First-principles data

1. amorphous HfO2 with 6.7 F per nm², ligand transfer F* + SiCl(CH3)3 → Cl* + SiF(CH3)3, which hands Cl to a top Hf atom (originally bonded to 5 F and 1 O), 1.19 nm² cell: HSE06-D3(BJ)//r2SCAN+rVV10 (remark: r2SCAN+rVV10 missed its lab check on barriers; one patch of a glass that a learned potential made; the barrier may be largely the molecule's release from another site; the surface is metastable, as it has a lower form) activation barrier (from the adsorbed state) 1.12 eV, transition-state energy (relative to the separated reactants) 0.14 eV, reverse barrier (from the adsorbed products) 0.98 eV
2. Ga on Si's site near the interface of Si3N4 on the polar faces of Al0.25Ga0.75N, 0.8 Å into the amorphous Si3N4 from interface 2, the N face, (000-1), of Al0.25Ga0.75N against Si3N4, at a site bonded to 4 N: HSE (remark: one site in one model; shallow levels aren't counted) stable charge with the Fermi level at the VBM of Al0.25Ga0.75N 0.00 e, stable charge with the Fermi level at the CBM of Al0.25Ga0.75N -1 e
3. bare (010) β-Ga2O3, Si atom (in C3H9Si; bonded to 3 C, and to O of the surface) of reacted SiMe3Cl (split into C3H9Si (on O) and Cl (on Ga)), adsorption density 0.73 nm⁻²: r2SCAN ΔSCF on r2SCAN+rVV10 geometries (remark: its lab check passed, but had no case like this; the surface is metastable, as it has a lower form; other products may be lower) core-level Si 2p3/2 binding energy (from the vacuum level of the adsorbate-free surface, calibrated to one measured line) 106.85 eV
4. near-interface Ge dangling bond backed by three Ge, Al2O3 on Ge(001), 0.6 Å into the Ge from interface 2, the lower (001) face of Ge against Al2O3, total charge -1, reaction: Ge-H + H in a bond of the channel → bare Ge + H2: r²SCAN (remark: one path at one site in one model; the bonds that change differ from those named; not checked against measurements) energy of the initial state relative to the neutral dangling bond alone, H2 in the gas and an electron at the conduction edge of Ge 0.66 eV, energy of the transition state relative to the neutral dangling bond alone, H2 in the gas and an electron at the conduction edge of Ge 1.20 eV
5. a Ga vacancy near the interface of Al2O3 on Ga-terminated GaAs(001), 3.2 Å into the GaAs from interface 1, the upper cation-terminated (001) face of GaAs against Al2O3, at a site bonded to 4 As: HSE (remark: one site in one model; a metastable level; includes a wider rearrangement of the stack; the defect moves or rebonds away from this site; not converged with the cell's size; this method missed its lab check) vertical level above valence band of GaAs (charge +3 to +2) 0.60 eV, relaxation energy after the vertical transition (charge +3 to +2) 0.28 eV, vertical level above valence band of GaAs (charge +2 to +3) 0.00 eV, relaxation energy after the vertical transition (charge +2 to +3) 0.32 eV, mass-weighted displacement ΔQ between the charge states (+3/+2) 3.8 amu^½ Å
6. monoclinic O2Zr, Hf_Zr-Mg_Zr pair, charge -1, spin 1/2, about C1 symmetry, nucleus: Zr with 7 O at 2.05 to 2.26 Å, 4.73 Å from the atom with the most spin: DD-PBE0 on HSE06 geometries (remark: this charge is never the stable one; the isotropic part lacks core polarization) axial ⁹¹Zr hyperfine coupling b (A∥ = a + 2b) -0.84 MHz
7. pre-reaction complex for MoO2Br2 + Si(NH2)(OSiH3)3 → MoO(OSi(OSiH3)3)(NH2)Br2 in the gas phase, singlet; second reactant: a molecular model of an amino group on oxide; surface modeled: silicon oxynitride: ωB97M-V//ωB97X-D3(BJ) (remark: not checked against measurements) enthalpy at 298 K relative to the separated reactants -84.5 kJ/mol
8. oxygen atom on ruthenium (10-15) at a Me-amd precoverage of 2.4 per nm², 1.69 nm² cell, Me-amd: N,N'-dimethylacetamidinate: r2SCAN+rVV10//rev-vdW-DF2 (remark: the same calculation in rev-vdW-DF2 missed its lab check on clean surfaces) formation energy (against H2O(g) and H2(g)) -0.67 eV
9. clean (111)A surface of GaAs with 2×2 reconstruction, neutral Si atom on As's site, surface supercell of 1.66 nm²: HSE06-D3(BJ)//r2SCAN+rVV10 (remark: r2SCAN+rVV10 missed its lab check; a carrier lies partly on the slab's underside; its electronic state is in doubt) segregation energy from the sixth atomic layer to the second atomic layer (a fourfold site) (negative if favourable) -0.13 eV, segregation energy from the sixth atomic layer to the second atomic layer (a threefold site) (negative if favourable) -0.16 eV, segregation energy from the sixth atomic layer to the fourth atomic layer (negative if favourable) -0.04 eV
10. aqueous oxalic acid attack breaking the Sn-O bond of Sn(OH)3-OSn(OH)3 (SnO2 cluster model), 3 additional explicit H₂O, etchant at 1 mol L⁻¹, path starting with binding of the new group at the metal center: LC-ωPBE-D3(BJ)/SMD//B3LYP-D4 (remark: this method missed its lab check; includes the metal's uptake of water; the metal may hold too few waters; forms with a further bridge, which can be much lower, were left out) Gibbs energy of the reactant complex relative to the separated reactants (25 °C) -74.1 kJ/mol, Gibbs energy of the first transition state relative to the separated reactants (Sn-O forms, 25 °C) -76.2 kJ/mol, Gibbs energy of the first intermediate relative to the separated reactants (with the bond whole and a new group other than water on the metal, 25 °C) -102.8 kJ/mol, Gibbs energy of the second transition state relative to the separated reactants (Sn-O forms, 25 °C) -77.5 kJ/mol, Gibbs energy of the second intermediate relative to the separated reactants (with the bond whole and a new group other than water on the metal, 25 °C) -153.8 kJ/mol, Gibbs energy of the product complex relative to the separated reactants (25 °C) -125.4 kJ/mol
11. cleavage of the Si–N bond of the silicon nitride cluster model SiF3-N(SiH3)2 by HF in aqueous solution, 6 additional explicit water molecules, 1 M etchant, associative mechanism: ωB97M-V/SMD//B3LYP-D4 (remark: this method missed its lab check; ωB97M-V's Si-N barriers are far below those from measured etch rates) Gibbs energy barrier at 25 °C (largest rise from the reactants or any minimum reached first) 31.5 kJ/mol, log10 of the Eyring rate per bond in s⁻¹ (25 °C, 1 mol/L of etchant) 7.3
12. Bi on Ti's site in amorphous Ti38B25N37, mean over sites: PBEsol on r2SCAN geometries (remark: not checked against measurements; a learned potential made the glass; some hops differ from the host atom's; only 2 sites gave a value; sites were chosen for an easy hop of the host's atom) binding energy to a neighbouring Ti vacancy (positive if they attract) 0.60 eV, activation energy of the vacancy hop relative to Ti's own (barrier difference less binding) -1.35 eV